Ge2Sb2Te5(0001) [P-3m1] on a GdNbO4(010) [C2/c] substrate / r2SCAN+rVV10 / work of separation: 0.35 J/m² / shortest distance across: 3.14 Å / interface dipole: -0.19 eV
Zr2InN(0001) [P63/mmc] on a Nb(110) [Im-3m] substrate / r2SCAN+rVV10 / work of separation: 4.25 J/m² / shortest distance across: 2.79 Å / contact potential: -0.15 eV
Bi(0001) on LiGaO2(010) (β-NaFeO2 structure) / r2SCAN+rVV10 (remark: this method failed a lab check: a work of adhesion's change between two substrates) / work of separation: 0.42 J/m² / work of adhesion (at most twice the metal's surface energy): 0.42 J/m² / contact angle: 70 degrees
Pd3Sn(110) [Pm-3m] on a CaSnF6(01-12) [R-3] substrate / r2SCAN+rVV10 (remark: this method failed a lab check: work of separation) / work of separation: 0.44 J/m²
CuBS2(103) [I-42d] on a Mg2SiO4(100) [Pnma] substrate / r2SCAN+rVV10 / work of separation: 0.79 J/m² / shortest distance across: 1.94 Å / interface dipole: 1.61 eV
Ni(001)/X1 oxyorthosilicate-type La2SiO5(−101) / r2SCAN+rVV10 (remark: this method failed a lab check: a work of adhesion's change between two substrates) / work of separation: 1.45 J/m² / work of adhesion (at most twice the metal's surface energy): 1.45 J/m² / contact angle: 120 degrees
Rh(111)/rhombohedral trifluoride-type AlF3(10−10) / r2SCAN+rVV10 (remark: this method failed a lab check: a work of adhesion's change between two substrates) / work of separation: 0.26 J/m² / work of adhesion (at most twice the metal's surface energy): 0.26 J/m² / contact angle: 155 degrees
BAs(110) [F-43m] on an Ag2O(110) [Pn-3m] substrate / r2SCAN+rVV10 / work of separation: 1.95 J/m² / shortest distance across: 1.39 Å / interface dipole: 1.00 eV
ZrH2(112) [I4/mmm] on a BaO2(001) [I4/mmm] substrate / r2SCAN+rVV10 (remark: this method failed a lab check: work of separation) / work of separation: 3.11 J/m²
KBr(100) [Fm-3m] on a SrSe(100) [Fm-3m] substrate / r2SCAN+rVV10 / work of separation: 0.60 J/m² / shortest distance across: 3.21 Å / interface dipole: -0.47 eV
GeTe(11-20) [R3m] on an As2Se3(010) [P21/c] substrate / r2SCAN+rVV10 / work of separation: 0.37 J/m² / shortest distance across: 3.26 Å / interface dipole: 0.22 eV
AlGaAs2(100) [P-4m2] [zincblende (110)] on a Bi2In4S9(001) [P21/m] substrate / r2SCAN+rVV10 / work of separation: 1.20 J/m² / shortest distance across: 2.27 Å / interface dipole: 0.00 eV
BaPdS2(010) [Cmcm] on a ZnF2(101) [P42/mnm] substrate / r2SCAN+rVV10 / work of separation: 0.62 J/m² / shortest distance across: 2.41 Å / interface dipole: -1.75 eV
Pd(100) [Fm-3m] on a FeB(210) [Pnma] substrate / r2SCAN+rVV10 / work of separation: 4.30 J/m² / shortest distance across: 2.00 Å / contact potential: 0.02 eV
CuZn(110)/rhombohedral trifluoride-type AlF3(11−20) / r2SCAN+rVV10 (remark: this method failed a lab check: a work of adhesion's change between two substrates) / work of separation: 0.28 J/m² / work of adhesion (at most twice the metal's surface energy): 0.28 J/m² / contact angle: 146 degrees
CdTe(100) [F-43m] on a MgO(100) [Fm-3m] substrate / r2SCAN+rVV10 / work of separation: 0.42 J/m² / shortest distance across: 2.38 Å / interface dipole: 1.47 eV